First-principles data

c-zirconium(IV) oxide
functional: r²SCAN
remark: doubtful: it includes the strain energy of another functional's geometry
relative energy E_rel (reference: P42/nmc structure): 32.98 meV/atom